Computed values

When the (010) surface of TiW2Re (Immm) is calculated with DFT-r2SCAN, the vacuum work function is 4.66 eV. We ran DFT-r2SCAN on a (101)-oriented surface of ordered ScIn0.5Al0.5 (P4/mmm) and found that its vacuum work function is 3.85 eV. When a (10-12)-oriented surface of Sc2Hf3N4 (P-3m1) is calculated with DFT-r2SCAN, the vacuum work function is 3.03 eV. We ran DFT-r2SCAN on a (011)-oriented surface of Y2Mo3Si4 (P2_1/c) and found that its vacuum work function is 3.44 eV. We ran DFT-r2SCAN on the (100) surface of SrPd2Sb2 (P4/nmm) and found that its vacuum work function is 4.06 eV. When a (100)-oriented surface of NaMg4Sn2 (P4_2/mnm) is calculated with DFT-r2SCAN, the vacuum work function is 3.07 eV. We ran DFT-r2SCAN on a (11-20)-oriented surface of ThMnCo4 (P-6m2) and found that its vacuum work function is 3.87 eV. We ran DFT-r2SCAN on the (001) surface of Y3Al4 (Immm) and found that its vacuum work function is 2.49 eV. We ran DFT-PBEsol on a (001)-oriented surface of Ti2CuSb3 (P-4m2) and found that its vacuum work function is 4.44 eV. When the (0001) surface of Bi3TeSe2 (P-3m1) is calculated with r²SCAN+rVV10, the vacuum work function is 4.48 eV. We ran DFT-r2SCAN on a (151)-oriented surface of ThAl4Si2 (Cmmm) and found that its vacuum work function is 3.69 eV. When a (111)-oriented surface of Hf2NbSi2 (P4/mbm) is calculated with DFT-r2SCAN, the vacuum work function is 4.22 eV.